crystal	space group	system	method	result
Al6Mn6Ho	Immm	-	DFT-PBE	a-axis length 5.112 Å; unit-cell edge length b 8.505 Å; lattice constant c 8.670 Å
In7PAs3Sb3	Imm2	(001) biaxial strain, ε = -1%	DFT-PBE	a-axis length 4.451 Å; unit-cell edge length b 4.451 Å; lattice constant c 44.80 Å; crystallographic density D_x 5.332 g/cm3; average nearest-neighbour interatomic distance 2.711 Å; shortest As–neighbor distance in the first coordination shell 2.693 Å
Li4Br3Cl	Pm-3m	-	DFT-PBE	a-axis length 5.431 Å; crystallographic density D_x 3.140 g/cm3; average nearest-neighbour interatomic distance 2.715 Å; shortest Li–neighbor distance in the first coordination shell 2.715 Å; longest Li–neighbour distance in the first coordination sphere 2.715 Å
Sc2YN3	I4/mmm	-	DFT (r2SCAN)	a-axis length 3.301 Å; lattice constant c 13.91 Å; crystallographic density D_x 4.839 g/cm3; average nearest-neighbour interatomic distance 2.230 Å; shortest Y–neighbor distance in the first coordination shell 2.334 Å; longest Y–neighbour distance in the first coordination sphere 2.397 Å